Simulation summary

Crystal	Symmetry	System	Method	Result
KN3	C2/m	gap: HSE06, wavelength: 589, thickness: 500	r2SCAN with independent particles and HSE06's gap, at 589 nm	refractive index at 589 nm (for photon energies below the direct gap) 1.76; birefringence at 589 nm (if below the direct band gap) 0.831
NbP	I4_1md	-	DFT (r2SCAN)	net magnetization 0.00 μB per atom
Dy4MgO4Cl6	R-3m	temperature: 300	r2SCAN+rVV10	κL (avg., isotopically pure, 300 K, r2SCAN-BTE) 10.08 W m⁻¹ K⁻¹; four-phonon contribution to the total scattering rate of heat-carrying phonons at 300 K (BTE, r2SCAN) 4 %; cutoff MFP giving half of the total lattice thermal conductivity at 300 K by the BTE with the r2SCAN meta-GGA 36.3 nm
Na3(N3)2F	Immm	-	hybrid DFT (HSE06)	net magnetization 0.00 μB per atom
tetragonal zircon BiVO4	I41/amd	-	DFT (r2SCAN)	net magnetization 0.00 μB per atom
ZnIn2S4	P63mc	-	a calculation of effective masses (r2SCAN on HSE06+D3's structure, without spin-orbit coupling)	average hole effective mass 0.82 m₀; conduction-band density of states effective mass 0.18 m₀; effective electron mass mn* in the direction of lowest mass 0.18 m₀; electron effective mass in the heaviest direction 0.20 m₀; energy separation to the next conduction band at the CBM 0.58 eV; valence-band DOS effective mass 2.43 m₀
K2Ta4O11	R-3c	-	DFT (r2SCAN)	D_calc 7.71 g cm⁻³; cohesive energy of the solid 6.83 eV/atom
Bi4SI2	C2/m	-	r2SCAN+D4	electron band mass 0.16 m₀
Ir2HgTe	P-6m2	-	r2SCAN+rVV10	formation energy 0.28 eV/atom
ZrCuSiP	P4/nmm	-	DFT-PBEsol	300 K nanowire resistivity for a square cross section 8 nm on a side 51.2 μΩ-cm
K4Au2O	I4/mmm	-	r2SCAN+rVV10	D_calc 4.36 g cm⁻³; energy relative to competing phases 53 meV atom⁻¹; cohesive energy of the solid 2.64 eV/atom
SrRuPdAs2	I-4m2	-	DFT-PBEsol	D_calc 7.55 g cm⁻³; electronic DOS g(EF) 0.70 per eV per atom